DFT results

Crystal	Space group	Case	Functional	Remark	Result
CpH adsorbed on Al-terminated γ-TiAl(110)	-	-	rev-vdW-DF2	this method missed its lab check on binding energies	adsorption Gibbs free energy ΔG_ads(T, p) at T = 200 °C and p = 10 Pa, harmonic approximation 0.61 eV; adsorption Gibbs free energy ΔG_ads(T, p) at T = 300 °C and p = 10 Pa, harmonic approximation 0.86 eV; adsorption Gibbs free energy ΔG_ads(T, p) at T = 400 °C and p = 10 Pa, harmonic approximation 1.12 eV
N_O defect in a-In-Ga-Zn-O with a cation ratio of In:Ga:Zn = 3:2:1	-	Fermi level at the conduction band minimum, against ½N2 and ½O2	HSE06 (relaxed in HSE06)	a learned potential made the glass; not checked against measurements, and a related check on crystals missed	standard deviation of the defect formation energy across sites (q = +1) 0.46 eV; standard deviation of the defect formation energy across sites (q = 0) 0.22 eV; standard deviation of the defect formation energy across sites (q = -1) 0.33 eV
magnesium oxide (MgO)	Fm-3m, cubic	O knock-on, bonded to 6 Mg, 184-atom cell at 0 K, kicked along [-0.38 0.53 1], 33° from pointing at a bonded neighbour, on a line that passes 1.1 Å from the Mg atom 1.8 Å ahead, one trajectory after a recoil of 35.7 eV	DFT-r2SCAN	not checked against measurements	stored energy of the relaxed damage 10.05 eV
clean RuAl(110) slab	-	C atom (bonded to 3 H and N, and to Ru of the surface; one of 2 alike) of intact adsorbed Sn(NMe2)4, coverage 1.00 per nm²	r²SCAN on r²SCAN+rVV10 geometries	partly dissociated, with a bond stretched by over 18%; at best metastable, as a reacted form is lower	Q_Bader of C (ground state) 0.29 e; QTAIM charge of C in the presence of the core hole, including the hole's charge -0.78 e; adsorbate Bader electron gain in the core-hole state (overstates charge transfer) 0.67
aqueous [La(H2PO4)(H2O)8]²⁺	-	tricapped trigonal prismatic, singlet, ligand bound by 1 phosphoryl O, protonated at phosphoryl O ×2; ligand, in any protonation state: phosphate	B3LYP-D4/C-PCM with no outer waters	-	O–H bond length of the H with the most positive partial charge 0.973 Å; ZPE correction 601.6 kJ/mol; coordination number of La 9
gaseous SnH(CF3)	-	name: hydrido(trifluoromethyl)tin	binary-encounter-Bethe (BEB) theory on Hartree-Fock orbitals with an ωB97M-V threshold	not checked against measurements	electron-impact ionisation rate coefficient for Maxwellian electrons at kT = 2 eV 2.6e-16 m³/s; electron-impact ionisation rate coefficient for Maxwellian electrons at kT = 3 eV 1.8e-15 m³/s; electron-impact ionisation rate coefficient for Maxwellian electrons at kT = 5 eV 1.1e-14 m³/s; electron-impact ionisation rate coefficient for Maxwellian electrons at kT = 10 eV 5.3e-14 m³/s
gaseous Si(NMe2)	-	name: (dimethylamido)silicon	ωB97M-V//ωB97X-D3(BJ)	not checked against measurements; a ground state's spin is unsure	adiabatic electron affinity 0.05 eV; vertical detachment energy of the anion 0.24 eV
amorphous In-Ga-Zn oxide (In:Ga:Zn = 1:2:1)	-	O atom (bonded to 3 Ga; 3.38 Å from the defect) at interstitial H (charge +1; as a hydroxyl; nearest metals In at 2.5 Å, Ga at 2.5 Å, In at 2.6 Å, Ga at 3.0 Å and Ga at 3.0 Å)	DFT-r2SCAN	not checked against measurements; a learned potential made the glass; includes a lasting rearrangement of the glass; without the cell's charged background, about 0.2 eV higher per unit of positive charge; with the core hole its sign may differ	initial-state O 1s binding energy relative to the average for oxygen in the defect-free film 0.69 eV; O 1s BE shift (initial state only, same atom, defective minus pristine) 0.07 eV
an O vacancy with added Cl near the interface of amorphous Al2O3 on bixbyite In2O3(001)	-	1.9 Å into the amorphous Al2O3 from interface 1	DFT-HSE06	one site in one model; shallow levels aren't counted	stable net charge for E_F anywhere between E_v and E_c of bixbyite In2O3 1 e
monoclinic As2Se3	P21/c, monoclinic	Si_i	r²SCAN+rVV10	-	shortest Si–Se bond length, q = +2 2.27 Å; shortest Si–Se bond length, q = 0 2.27 Å
cubic GaAs	-	Ir_i, net spin 2 μB at charge +1 and 1 μB at charge 0, in a metastable form at charge +1	DFT-r2SCAN	the spin is unsure	configuration-coordinate difference ΔQ between the q = +1 and q = 0 equilibrium geometries 5.17 amu^½ Å; largest single-atom relaxation between charge states +1 and 0 0.30 Å
N on O's site in amorphous In-Ga-Zn oxide (In:Ga:Zn = 2:1:1)	-	at an O site originally bonded to Ga at 1.83 Å, Ga at 1.84 Å, Zn at 2.03 Å	DFT-r2SCAN	a learned potential made the glass; not checked against measurements, and a related check on crystals missed; a single hole may be bound too weakly; one site in one model	(+1/0) CTL below the CBM 0.63 eV; (0/−1) CTL below the CBM 0.51 eV; (+1/0) CTL above the VBM 0.72 eV; (0/−1) CTL above the VBM 0.84 eV
a-Al2O3 slab with 7.2 surface OH per nm²	-	1-hexyne adsorbed, 1.11 nm² cell	transition-state theory on HSE06-D3(BJ)//r²SCAN+rVV10	not checked against measurements; includes a surface proton's move; one patch of a glass that a learned potential made; the slab has a lower form	Arrhenius E_des for intact molecular desorption at 250 °C 0.85 eV; log10 of the rate coefficient for molecular desorption in s⁻¹ at 150 °C 7.0; log10 of the rate coefficient for molecular desorption in s⁻¹ at 250 °C 8.9; log10 of the rate coefficient for molecular desorption in s⁻¹ at 350 °C 10.2; log10 of the rate coefficient for molecular desorption in s⁻¹ at 450 °C 11.1
gas-phase dissociative ionization e⁻ + ZrCl4(NMe3) → ZrCl4 + NMe3⁺ + 2 e⁻	-	-	r²SCAN-D4//ωB97X-D3(BJ)	not checked against measurements	thermochemical threshold at 0 K 8.41 eV
transition state of the gas-phase reaction RuO4 + SiH3NHSiH3 → RuO3(N(SiH3)2)(OH)	-	singlet path; second reactant: a molecular model of an imide bridge; surface modeled: silicon nitride	ωB97X-D3(BJ)	spin-contaminated	length of the breaking H–N bond 1.34 Å; Mayer bond order for the H-N bond being cleaved 0.36; Ru-N distance (forming bond) 2.24 Å; Ru–N Mayer bond order (forming bond) 0.57; H-O distance (forming bond) 1.16 Å; H–O Mayer bond order (forming bond) 0.58
180° domain wall on (100) in ferroelectric orthorhombic Pca2_1 HfO2 with Zr substituted for Hf at the wall	-	with the tetragonal pattern reversed and the polar layers in register, charge 0, defect at (0, 0, 0) of the non-polar parent's cell, one defect per 51 Å² of wall, wall moving with oxygen crossing the cation plane	r²SCAN+rVV10	not checked against measurements	domain-wall step barrier through the defect, easier direction 0.084 eV; barrier to the wall stepping through the defect in the less favorable direction 0.108 eV; overall barrier to wall passage through the defect, lower-barrier direction 0.133 eV; largest overall uphill energy for the domain wall to get past the defect, harder of the two directions 0.139 eV; ΔE‡ for motion of the undefected domain wall, same area of wall 0.097 eV
Si atom occupying an Ta site in amorphous Ta50Si20N30	-	mean over sites	DFT-r2SCAN	a learned potential made the glass	Bader effective charge of Si, positive for electron loss 0.80 e; volume assigned to silicon by Bader partitioning of the charge density 12.5 Å³; on-site magnetic moment of Si 0.0 μ_B; nearest-neighbor distance of Si 1.82 Å
H at an interstitial site in amorphous In-Zn oxide (In:Zn = 1:3 at. ratio)	-	153-atom sample no. 2	DFT-HSE06	a learned potential made the glass; not checked against measurements; the RPA puts such levels lower in energy	+1/-1 charge-state transition level measured downward from the CBM (each charge at its preferred site, non-hydride configurations excluded at -1) -1.24 eV; energy separation E_C − E_T for the +1/-1 transition between the lowest-energy sites of the two charge states -0.97 eV
hydroxylated monoclinic ZrO2(-111), with 4.5 bridging OH per nm²	-	reaction O-H* + MoO2Cl2 → O-MoO2Cl* + HCl at a full inhibitor layer of butanal (bound by butanal + H* → C4H9O*; 3.0 per nm²), 1.33 nm² cell, gas at 10 Pa	transition-state theory on HSE06-D3(BJ)//r²SCAN+rVV10	not checked against measurements; a lower path may exist; from a constrained structure, not a true saddle; other bonds change too; the top may be a constrained point on the way into the layer; with estimated vibrations	log10 of the net rate per site in s⁻¹ at 250 °C, ignoring competing reactions 2.4; log10 of the net rate per site in s⁻¹ at 400 °C, ignoring competing reactions 1.6; log10 of the net rate per site in s⁻¹ at 550 °C, ignoring competing reactions 1.1
α-cristobalite SiO2(101) slab bearing 4.9 single silanols (≡Si-OH) per square nanometer of surface	-	band of the Si-O stretch of OH bonded to Hf and Si (mixed with the motion of the slab's own bonds; one mode per cell) at the reacting site after the step O-HfCl3* + H2O → O-HfCl2(OH)* + HCl (earlier: HfCl4 binds at O-H and loses Cl as HCl), 1.6 nm² cell	r²SCAN+rVV10	such values missed their lab check in r2SCAN+rVV10; the product may have lower forms	harmonic frequency 836 cm⁻¹
oxygen vacancy (V_O) in amorphous indium gallium oxide with In:Ga = 2:1	-	180-atom sample no. 1	r²SCAN + transition-state theory	a learned potential made the glass; not checked against measurements	effective activation energy of defect diffusion, charge state +2, 100 to 400 °C 1.18 eV; log10 of the diffusion pre-exponential factor D_0 in cm²/s, charge state +2, 100 to 400 °C -0.6
platinum silicide (Pt2Si3)	P63/mmc, hexagonal	-	rev-vdW-DF2	not checked against measurements; has imaginary modes	Gibbs free energy of formation at 200 °C (harmonic approximation) -0.500 eV atom⁻¹; Gibbs free energy of formation at 300 °C (harmonic approximation) -0.504 eV atom⁻¹; Gibbs free energy of formation at 400 °C (harmonic approximation) -0.508 eV atom⁻¹
adsorbate-free Mo(110)	-	C atom (bonded to 3 H and C) of intact adsorbed BuNH2, coverage 0.89 per nm²	r²SCAN+rVV10	-	shortest C–H bond length 1.09 Å; longest C-H bond distance 1.10 Å; d_C-C 1.52 Å; height above the topmost non-hydrogen atom of the adsorbate-free surface 3.9 Å
polar orthorhombic ZrO2 (space group 29) with cation-site Al at 6.25% and compensating O vacancies on 1.56% of the O sublattice	-	(001) film at -3% biaxial strain, one quasi-random Zr30Al2O63 cell, single domain, axis 1 the long one and 3 along the polarization as counted from fluorite	r²SCAN+rVV10	not checked against measurements	piezoelectric stress constant e31 -0.16 C m⁻²; piezoelectric stress constant e32 -1.88 C m⁻²; piezoelectric stress constant e15 0.07 C m⁻²; piezoelectric stress constant e24 1.07 C m⁻²